DFT results

Within r²SCAN, V₂Ga (space group Cmcm, No. 63) is found to have an electrons per atom (filled shells, V 3d) of 4.0, a band centre from the Fermi level (filled shells, V 3d) of -1.53 eV, an electrons per atom (filled shells, Ga 4s) of 1.1, a band centre from the Fermi level (filled shells, Ga 4s) of -7.10 eV, an electrons per atom (filled shells, Ga 4p) of 2.5 and a band centre from the Fermi level (filled shells, Ga 4p) of -3.17 eV. Within r²SCAN, ScMgPdGa (space group F4̄3m, No. 216) is found to have an electrons per atom (filled shells, Sc 3d) of 2.0, a band centre from the Fermi level (filled shells, Sc 3d) of -1.98 eV, an electrons per atom (filled shells, Pd 4d) of 9.4, a band centre from the Fermi level (filled shells, Pd 4d) of -3.26 eV, an electrons per atom (filled shells, Ga 4s) of 1.4 and a band centre from the Fermi level (filled shells, Ga 4s) of -6.47 eV. La₄Rh₇Bi₆ (space group Im3̄m, No. 229) was studied in r²SCAN, where its electrons per atom (filled shells, Bi 6s) equals 1.6, its band centre from the Fermi level (filled shells, Bi 6s) equals -11.54 eV, its electrons per atom (filled shells, Bi 6p) equals 3.2 and its band centre from the Fermi level (filled shells, Bi 6p) equals -3.46 eV. Ca₃SbAs (space group Cmce, No. 64) was studied in r²SCAN+rVV10, where its electrons per atom (filled shells, Sb 5s) equals 1.8, its band centre from the valence band top (filled shells, Sb 5s) equals -8.24 eV, its electrons per atom (filled shells, Sb 5p) equals 4.9, its band centre from the valence band top (filled shells, Sb 5p) equals -1.33 eV, its electrons per atom (filled shells, As 4s) equals 1.8 and its band centre from the valence band top (filled shells, As 4s) equals -9.78 eV. In₂UCl₆ (space group P2₁/c, No. 14) was studied in r²SCAN+U, where its electrons per atom (filled shells, In 5s) equals 1.9, its band centre from the valence band top (filled shells, In 5s) equals -1.79 eV, its electrons per atom (filled shells, In 5p) equals 0.7, its electrons per atom (filled shells, U 6d) equals 2.1, its electrons per atom (filled shells, U 5f) equals 2.8 and its band centre from the valence band top (filled shells, U 5f) equals -0.77 eV. Within r²SCAN, LaNiGa (space group P2₁/c, No. 14) is found to have an electrons per atom (filled shells, Ga 4s) of 1.2, a band centre from the Fermi level (filled shells, Ga 4s) of -6.53 eV, an electrons per atom (filled shells, Ga 4p) of 2.3 and a band centre from the Fermi level (filled shells, Ga 4p) of -2.14 eV. Within r²SCAN+rVV10, C₁₇H₁₂BrNO (space group P1̄, No. 2) is found to have an electrons per atom (filled shells, C 2p) of 2.8, a band centre from the valence band top (filled shells, C 2p) of -4.90 eV, an electrons per atom (filled shells, H 1s) of 0.7, a band centre from the valence band top (filled shells, H 1s) of -6.05 eV, an electrons per atom (filled shells, O 2p) of 4.7 and a band centre from the valence band top (filled shells, O 2p) of -3.29 eV. In₂GaF₈ (space group C2/m, No. 12) was studied in r²SCAN, where its electrons per atom (filled shells, In 5s) equals 0.7, its band centre from the Fermi level (filled shells, In 5s) equals -6.22 eV, its electrons per atom (filled shells, In 5p) equals 0.6, its band centre from the Fermi level (filled shells, In 5p) equals -7.99 eV, its electrons per atom (filled shells, Ga 4s) equals 0.5 and its band centre from the Fermi level (filled shells, Ga 4s) equals -10.42 eV. Within r²SCAN, ScMgZr₂O (space group P4/mmm, No. 123) is found to have an electrons per atom (filled shells, Sc 3d) of 1.9, a band centre from the Fermi level (filled shells, Sc 3d) of -1.68 eV, an electrons per atom (filled shells, Zr 4d) of 3.2, a band centre from the Fermi level (filled shells, Zr 4d) of -1.56 eV, an electrons per atom (filled shells, O 2p) of 4.9 and a band centre from the Fermi level (filled shells, O 2p) of -7.07 eV. Ba₄GeBi (space group C2/c, No. 15) was studied in r²SCAN, where its electrons per atom (filled shells, Bi 6s) equals 1.9, its band centre from the Fermi level (filled shells, Bi 6s) equals -10.60 eV, its electrons per atom (filled shells, Bi 6p) equals 4.9 and its band centre from the Fermi level (filled shells, Bi 6p) equals -2.15 eV. Nb2Pd9Au (space group P4/mmm) was studied in r²SCAN, where its electrons per atom (filled shells, Nb 4d) equals 3.9, its band centre from the Fermi level (filled shells, Nb 4d) equals -3.52 eV, its electrons per atom (filled shells, Pd 4d) equals 9.2, its band centre from the Fermi level (filled shells, Pd 4d) equals -3.35 eV, its electrons per atom (filled shells, Au 5d) equals 9.7 and its band centre from the Fermi level (filled shells, Au 5d) equals -4.00 eV. Within r²SCAN, MgSc₄Se₅ (space group I4/m, No. 87) is found to have an electrons per atom (filled shells, Sc 3d) of 2.0, a band centre from the Fermi level (filled shells, Sc 3d) of -3.24 eV, an electrons per atom (filled shells, Se 4p) of 4.9 and a band centre from the Fermi level (filled shells, Se 4p) of -5.28 eV. (C3H5ON2)(NO3) (space group Cc) was studied in r²SCAN+rVV10, where its electrons per atom (filled shells, C 2p) equals 2.7, its band centre from the valence band top (filled shells, C 2p) equals -4.90 eV, its electrons per atom (filled shells, H 1s) equals 0.6, its band centre from the valence band top (filled shells, H 1s) equals -7.16 eV, its electrons per atom (filled shells, O 2p) equals 4.5 and its band centre from the valence band top (filled shells, O 2p) equals -3.35 eV. Within r²SCAN, MgAgZnGa₂ (space group Cmcm, No. 63) is found to have an electrons per atom (filled shells, Ag 4d) of 9.8, a band centre from the Fermi level (filled shells, Ag 4d) of -5.38 eV, an electrons per atom (filled shells, Zn 3d) of 9.9, a band centre from the Fermi level (filled shells, Zn 3d) of -7.96 eV, an electrons per atom (filled shells, Ga 4s) of 1.4 and a band centre from the Fermi level (filled shells, Ga 4s) of -6.23 eV. bcc Pd was studied in r²SCAN, where its electrons per atom (filled shells, Pd 4d) equals 9.3 and its band centre from the Fermi level (filled shells, Pd 4d) equals -2.45 eV. HfTe (space group Pnma) was studied in r²SCAN, where its electrons per atom (filled shells, Hf 5d) equals 3.2, its band centre from the Fermi level (filled shells, Hf 5d) equals -2.72 eV, its electrons per atom (filled shells, Te 5s) equals 1.6, its band centre from the Fermi level (filled shells, Te 5s) equals -12.83 eV, its electrons per atom (filled shells, Te 5p) equals 4.3 and its band centre from the Fermi level (filled shells, Te 5p) equals -4.59 eV. Sr₆BiAs₂I₃ (space group C2/m, No. 12) was studied in r²SCAN+rVV10, where its electrons per atom (filled shells, Bi 6s) equals 1.8, its band centre from the valence band top (filled shells, Bi 6s) equals -9.14 eV, its electrons per atom (filled shells, Bi 6p) equals 5.0, its band centre from the valence band top (filled shells, Bi 6p) equals -0.43 eV, its electrons per atom (filled shells, As 4s) equals 1.8 and its band centre from the valence band top (filled shells, As 4s) equals -8.89 eV. Sr₂YFeO₅ (space group Cmc2₁, No. 36) was studied in r²SCAN+U, where its electrons per atom (filled shells, Y 4d) equals 1.3, its band centre from the valence band top (filled shells, Y 4d) equals -1.92 eV, its electrons per atom (filled shells, Fe 3d) equals 5.7, its band centre from the valence band top (filled shells, Fe 3d) equals -5.02 eV, its electrons per atom (filled shells, O 2p) equals 5.2 and its band centre from the valence band top (filled shells, O 2p) equals -1.59 eV. La₃Rh₈Au (space group R3̄m, No. 166) was studied in r²SCAN, where its electrons per atom (filled shells, Au 5d) equals 9.5 and its band centre from the Fermi level (filled shells, Au 5d) equals -5.07 eV. V₁₂IrGe₃ (space group Pmmm, No. 47) was studied in r²SCAN, where its electrons per atom (filled shells, Ge 4p) equals 3.3 and its band centre from the Fermi level (filled shells, Ge 4p) equals -3.74 eV. Within r²SCAN, La₄O₃N₂ (space group C2/m, No. 12) is found to have an electrons per atom (filled shells, N 2p) of 3.8 and a band centre from the valence band top (filled shells, N 2p) of -0.66 eV. Within r²SCAN+U, Ni₃Ti₂Te₃O₁₆ (space group Cm, No. 8) is found to have an electrons per atom (filled shells, Te 5p) of 1.3, a band centre from the valence band top (filled shells, Te 5p) of -6.69 eV, an electrons per atom (filled shells, O 2p) of 4.9 and a band centre from the valence band top (filled shells, O 2p) of -3.56 eV. Within r²SCAN, Pt₂AuGe₄ (space group R3̄m, No. 166) is found to have an electrons per atom (filled shells, Ge 4p) of 2.6 and a band centre from the Fermi level (filled shells, Ge 4p) of -4.09 eV. Sc₂InSn₃ (space group I4₁/amd, No. 141) was studied in r²SCAN, where its electrons per atom (filled shells, Sc 3d) equals 2.0, its band centre from the Fermi level (filled shells, Sc 3d) equals -1.57 eV, its electrons per atom (filled shells, In 5s) equals 1.2, its band centre from the Fermi level (filled shells, In 5s) equals -5.51 eV, its electrons per atom (filled shells, In 5p) equals 2.1 and its band centre from the Fermi level (filled shells, In 5p) equals -3.66 eV. C₁₂H₈FeN₂ (space group P2₁/m, No. 11) was studied in r²SCAN+rVV10, where its electrons per atom (filled shells, N 2p) equals 3.5, its band centre from the valence band top (filled shells, N 2p) equals -3.90 eV, its electrons per atom (filled shells, H 1s) equals 0.7, its band centre from the valence band top (filled shells, H 1s) equals -6.75 eV, its electrons per atom (filled shells, Fe 3d) equals 6.7 and its band centre from the valence band top (filled shells, Fe 3d) equals -0.61 eV. Y₃Pt₄Al₄ (space group Immm, No. 71) was studied in r²SCAN, where its electrons per atom (filled shells, Y 4d) equals 2.0, its band centre from the Fermi level (filled shells, Y 4d) equals -2.86 eV, its electrons per atom (filled shells, Pt 5d) equals 9.0, its band centre from the Fermi level (filled shells, Pt 5d) equals -3.82 eV, its electrons per atom (filled shells, Al 3p) equals 2.2 and its band centre from the Fermi level (filled shells, Al 3p) equals -3.35 eV. Within r²SCAN, Ba2YRuO6 (space group Fm-3m) is found to have an electrons per atom (filled shells, O 2p) of 5.0 and a band centre from the valence band top (filled shells, O 2p) of -2.55 eV. Hf₃RhO (space group Cmcm, No. 63) was studied in r²SCAN, where its electrons per atom (filled shells, Hf 5d) equals 2.8, its band centre from the Fermi level (filled shells, Hf 5d) equals -2.52 eV, its electrons per atom (filled shells, Rh 4d) equals 8.2, its band centre from the Fermi level (filled shells, Rh 4d) equals -3.41 eV, its electrons per atom (filled shells, O 2p) equals 4.8 and its band centre from the Fermi level (filled shells, O 2p) equals -7.49 eV. Within r²SCAN, Zn₂InCr₃S₈ (space group R3̄m, No. 166) is found to have an electrons per atom (filled shells, Zn 3d) of 10, a band centre from the valence band top (filled shells, Zn 3d) of -6.43 eV, an electrons per atom (filled shells, In 5s) of 0.9, a band centre from the valence band top (filled shells, In 5s) of -6.44 eV, an electrons per atom (filled shells, In 5p) of 1.6 and an electrons per atom (filled shells, Cr 3d) of 4.6. Within r²SCAN, InIrO₄ (space group P2₁/c, No. 14) is found to have an electrons per atom (filled shells, In 5s) of 0.6, a band centre from the Fermi level (filled shells, In 5s) of -5.63 eV, an electrons per atom (filled shells, In 5p) of 0.6, a band centre from the Fermi level (filled shells, In 5p) of -4.46 eV, an electrons per atom (filled shells, Ir 5d) of 6.4 and a band centre from the Fermi level (filled shells, Ir 5d) of -4.17 eV. CsK₂SbS₄ (space group I4̄2m, No. 121) was studied in r²SCAN+rVV10, where its electrons per atom (filled shells, Cs 5p) equals 6.0, its band centre from the valence band top (filled shells, Cs 5p) equals -7.31 eV, its electrons per atom (filled shells, K 3p) equals 6.0, its band centre from the valence band top (filled shells, K 3p) equals -12.57 eV, its electrons per atom (filled shells, Sb 5s) equals 1.3 and its band centre from the valence band top (filled shells, Sb 5s) equals -10.00 eV. Within r²SCAN, Hf₃RhAu₂Al₃ (space group P6̄2m, No. 189) is found to have an electrons per atom (filled shells, Hf 5d) of 3.0, a band centre from the Fermi level (filled shells, Hf 5d) of -2.39 eV, an electrons per atom (filled shells, Rh 4d) of 8.4, a band centre from the Fermi level (filled shells, Rh 4d) of -3.16 eV, an electrons per atom (filled shells, Au 5d) of 9.4 and a band centre from the Fermi level (filled shells, Au 5d) of -5.84 eV.